First-principles data

Compound & System & Theory & Remark & Result \\
\hline
amorphous SiO2 with 4.1 OH per nm² & reaction APTES → SiC9H23NO3(H)* (in which the surface's O-H bond parts, with what it took from the surface in brackets; APTES = (3-aminopropyl)triethoxysilane), 1.45 nm² cell, gas at 10 Pa & transition-state theory on HSE06-D3(BJ)//r2SCAN+rVV10 & r2SCAN+rVV10 missed its lab check on sticking probabilities; no saddle was found; one patch of a glass that a learned potential made; the product can fall back, so it assumes a further step that takes 1 s; the slab has a lower form & log₁₀ of the net reaction rate per surface site (s⁻¹) at 150 °C, side reactions ignored 4.2; log₁₀ of the net reaction rate per surface site (s⁻¹) at 250 °C, side reactions ignored 0.9; log₁₀ of the net reaction rate per surface site (s⁻¹) at 350 °C, side reactions ignored -2.1; log₁₀ of the net reaction rate per surface site (s⁻¹) at 450 °C, side reactions ignored -4.2 \\
bare TiN(100) & reaction [C4H4N]* + MoO2Cl2 → Cl* + [C4H4N]MoO2Cl* at a full inhibitor layer of pyrrole (bound by pyrrole → C4H4N* + ½ H2; 3.9 per nm²), 1.78 nm² cell, gas at 10 Pa & transition-state theory on r2SCAN+rVV10 & not checked against measurements; its electronic state is in doubt; other bonds change too; the product can fall back, so it assumes a further step that takes 1 s; with estimated vibrations & log₁₀ of the net reaction rate per surface site (s⁻¹) at 250 °C, side reactions ignored -4.6; log₁₀ of the net reaction rate per surface site (s⁻¹) at 400 °C, side reactions ignored -3.6; log₁₀ of the net reaction rate per surface site (s⁻¹) at 550 °C, side reactions ignored -3.7 \\
bare ruthenium(0001) & reaction Ru(cymene)(chd) → Ru(cymene)* + chd* (Ru(cymene)(chd) = (1,3-cyclohexadiene)(p-cymene)ruthenium) at a full inhibitor layer of bis(dimethylamino)dimethylsilane (bound by SiMe2(NMe2)2 → SiC6H17N2* + ½ H2; 1.9 per nm²), lateral cell area 1.57 nm², under 10 Pa of gas & transition-state theory on r2SCAN+rVV10 & not checked against measurements; from a constrained structure, not a true saddle; the final products' energy is unknown; the inhibitors move aside, over an unknown barrier; the top may be a constrained point on the way into the layer; with estimated vibrations & log₁₀ of the net reaction rate per surface site (s⁻¹) at 150 °C, side reactions ignored -43.9; log₁₀ of the net reaction rate per surface site (s⁻¹) at 250 °C, side reactions ignored -36.1; log₁₀ of the net reaction rate per surface site (s⁻¹) at 350 °C, side reactions ignored -30.7 \\
bare tungsten(110) & reaction C3H9Si* + H2O → C3H10OSi + H* at a full inhibitor layer of chlorotrimethylsilane (bound by SiMe3Cl → SiC3H9* + Cl*; 2.0 per nm²), lateral cell area 1.48 nm², under 10 Pa of gas & transition-state theory on optB88-vdW//r2SCAN+rVV10 & r2SCAN+rVV10 missed its lab check on layers' densities and losses; a higher saddle may lie on the way; includes a rearrangement of the surface; with estimated vibrations & log₁₀ of the net reaction rate per surface site (s⁻¹) at 150 °C, side reactions ignored -3.8; log₁₀ of the net reaction rate per surface site (s⁻¹) at 250 °C, side reactions ignored -0.6; log₁₀ of the net reaction rate per surface site (s⁻¹) at 350 °C, side reactions ignored 0.3; log₁₀ of the net reaction rate per surface site (s⁻¹) at 450 °C, side reactions ignored 0.5 \\
amorphous HfO2 with 6.7 OH per nm² & reaction O-[C3H9Si]* + HfCp2Me2 → O-Hf(C5H5)2Me* + [C3H9Si]Me (HfCp2Me2 = bis(cyclopentadienyl)dimethylhafnium) at a full inhibitor layer of (dimethylamino)trimethylsilane (bound by SiMe3(NMe2) + H* → SiC3H9* + C2H7N; 2.5 per nm²), 1.19 nm² cell, gas at 10 Pa & transition-state theory on optB88-vdW//r2SCAN+rVV10 & not checked against measurements; from a constrained structure, not a true saddle; one patch of a glass that a learned potential made; the final products' energy is unknown; with estimated vibrations & log₁₀ of the net reaction rate per surface site (s⁻¹) at 150 °C, side reactions ignored -36.1; log₁₀ of the net reaction rate per surface site (s⁻¹) at 250 °C, side reactions ignored -29.7; log₁₀ of the net reaction rate per surface site (s⁻¹) at 350 °C, side reactions ignored -25.3 \\
amorphous Si3N4 with 4.3 NH2 and 4.3 NH per nm² & reaction N-H* + HfCp2Me2 → N-Hf(C5H5)2Me* + CH4 (HfCp2Me2 = bis(cyclopentadienyl)dimethylhafnium) at a full inhibitor layer of acetic acid (bound by AcOH + NH2* → C2H3O2* + NH3; 4.3 per nm²), less one molecule per cell,, 1.16 nm² cell, gas at 10 Pa & transition-state theory on optB88-vdW//r2SCAN+rVV10 & not checked against measurements; its edge-sharing tetrahedra may be unusually reactive; one patch of a glass that a learned potential made; the slab has a lower form; with estimated vibrations & log₁₀ of the net reaction rate per surface site (s⁻¹) at 150 °C, side reactions ignored -10.0; log₁₀ of the net reaction rate per surface site (s⁻¹) at 250 °C, side reactions ignored -8.7; log₁₀ of the net reaction rate per surface site (s⁻¹) at 350 °C, side reactions ignored -7.9 \\
bare copper(111) & reaction HfCl4 → HfCl3* + Cl* at a full inhibitor layer of (dimethylamino)dimethyl(octyl)silane (bound by SiMe2(nOct)(NMe2) → SiC12H28N* + ½ H2; 1.3 per nm²), lateral cell area 1.48 nm², under 10 Pa of gas & transition-state theory on optB88-vdW//r2SCAN+rVV10 & not checked against measurements; from a constrained structure, not a true saddle; the inhibitors move aside, over an unknown barrier; the product can fall back, so it assumes a further step that takes 1 s; the top may be a constrained point on the way into the layer; with estimated vibrations & log₁₀ of the net reaction rate per surface site (s⁻¹) at 150 °C, side reactions ignored -6.6; log₁₀ of the net reaction rate per surface site (s⁻¹) at 250 °C, side reactions ignored -7.6; log₁₀ of the net reaction rate per surface site (s⁻¹) at 350 °C, side reactions ignored -8.3 \\
amorphous Ta₂O₅ surface bearing 4.7 OH groups per nm² & reaction BuSH → SBu* + H* (by S-H scission; BuSH = butanethiol), lateral cell area 1.27 nm², under 10 Pa of gas & transition-state theory on optB88-vdW//r2SCAN+rVV10 & r2SCAN+rVV10 missed its lab check on sticking probabilities; one patch of a glass that a learned potential made; the product can fall back, so it assumes a further step that takes 1 s; the slab has a lower form; with estimated vibrations & log₁₀ of the net reaction rate per surface site (s⁻¹) at 150 °C, side reactions ignored -7.2; log₁₀ of the net reaction rate per surface site (s⁻¹) at 250 °C, side reactions ignored -7.4; log₁₀ of the net reaction rate per surface site (s⁻¹) at 350 °C, side reactions ignored -8.6; log₁₀ of the net reaction rate per surface site (s⁻¹) at 450 °C, side reactions ignored -9.5 \\
amorphous WO3 with 4.1 OH per nm² (a model of tungsten's native oxide) & reaction O-H* + HfCp(NMe2)3 → O-Hf(C5H5)(NMe2)2* + HNMe2 (HfCp(NMe2)3 = (cyclopentadienyl)tris(dimethylamido)hafnium), 1.46 nm² cell, gas at 10 Pa & transition-state theory on rev-vdW-DF2//r2SCAN+rVV10 & this method missed its lab check on sticking probabilities; an upper limit; no saddle was found; one patch of a glass that a learned potential made & log₁₀ of the net reaction rate per surface site (s⁻¹) at 150 °C, side reactions ignored 4.1; log₁₀ of the net reaction rate per surface site (s⁻¹) at 250 °C, side reactions ignored 4.1; log₁₀ of the net reaction rate per surface site (s⁻¹) at 350 °C, side reactions ignored 4.0; log₁₀ of the net reaction rate per surface site (s⁻¹) at 450 °C, side reactions ignored 4.0 \\
bare Pt(111) & reaction MoO2Cl2 → MoO2Cl* + Cl* at a full inhibitor layer of ethanol (bound by EtOH → C2H5O* + ½ H2; 4.2 per nm²), 1.67 nm² cell, gas at 10 Pa & transition-state theory on rev-vdW-DF2//r2SCAN+rVV10 & not checked against measurements; from a constrained structure, not a true saddle; the inhibitors move aside, over an unknown barrier; the product can fall back, so it assumes a further step that takes 1 s; the reference layer relaxed to a lower form; the top may be a constrained point on the way into the layer; with estimated vibrations & log₁₀ of the net reaction rate per surface site (s⁻¹) at 250 °C, side reactions ignored -10.1; log₁₀ of the net reaction rate per surface site (s⁻¹) at 400 °C, side reactions ignored -10.7; log₁₀ of the net reaction rate per surface site (s⁻¹) at 550 °C, side reactions ignored -11.1 \\
amorphous Al₂O₃ surface bearing 7.2 OH groups per nm² & reaction [C5H7O2]* + Mo(C6H6)2 → [C5H7O2]Mo(C6H6)* + C6H6 at a full inhibitor layer of acetylacetone (enol) (bound by Hacac + OH* → C5H7O2* + H2O; 3.6 per nm²), lateral cell area 1.11 nm², under 10 Pa of gas & transition-state theory on optB88-vdW//r2SCAN+rVV10 & not checked against measurements; a structure isn't fully relaxed; from a constrained structure, not a true saddle; one patch of a glass that a learned potential made; the slab has a lower form; the top may be a constrained point on the way into the layer; the true top may be higher; with estimated vibrations & log₁₀ of the net reaction rate per surface site (s⁻¹) at 150 °C, side reactions ignored -10.6; log₁₀ of the net reaction rate per surface site (s⁻¹) at 250 °C, side reactions ignored -8.4; log₁₀ of the net reaction rate per surface site (s⁻¹) at 350 °C, side reactions ignored -6.9 \\
model native oxide of Cu: Cu₂O(100), bridging OH coverage 5.6 per nm² & reaction C3H9OSi* + H2O → C3H10OSi + OH* at a full inhibitor layer of (dimethylamino)trimethylsilane (bound by SiMe3(NMe2) + H* → SiC3H9* + C2H7N; 2.8 per nm²), lateral cell area 1.43 nm², under 10 Pa of gas & transition-state theory on HSE06-D3(BJ)//r2SCAN+rVV10 & r2SCAN+rVV10 missed its lab check on layers' densities and losses; no saddle was found & log₁₀ of the net reaction rate per surface site (s⁻¹) at 150 °C, side reactions ignored -8.2; log₁₀ of the net reaction rate per surface site (s⁻¹) at 250 °C, side reactions ignored -6.2; log₁₀ of the net reaction rate per surface site (s⁻¹) at 350 °C, side reactions ignored -4.8; log₁₀ of the net reaction rate per surface site (s⁻¹) at 450 °C, side reactions ignored -3.8 \\
bare molybdenum(110) & reaction MoCl5 → MoCl4* + Cl* at a full inhibitor layer of 1,2,4-triazole (bound by triazole → C2H3N3*; 2.6 per nm²), lateral cell area 1.54 nm², under 10 Pa of gas & transition-state theory on optB88-vdW//r2SCAN+rVV10 & not checked against measurements; an upper limit; with estimated vibrations & log₁₀ of the net reaction rate per surface site (s⁻¹) at 250 °C, side reactions ignored 4.1; log₁₀ of the net reaction rate per surface site (s⁻¹) at 400 °C, side reactions ignored 4.1; log₁₀ of the net reaction rate per surface site (s⁻¹) at 550 °C, side reactions ignored 4.0 \\